Calculated properties

DFT (PBEsol) predicts that K2MgZnAs2 in P-4m2, #115 has a bulk elastic modulus of 29 GPa. hybrid DFT (HSE06) gives NiSn2 in Fm-3m, #225 a bulk elastic modulus of 95 GPa. DFT (PBEsol) gives MgAu2AgAl2 in P-3m1, #164 a bulk elastic modulus of 108 GPa. DFT (PBEsol) predicts that In6AlSb7 in I-4m2 has a bulk elastic modulus of 44 GPa.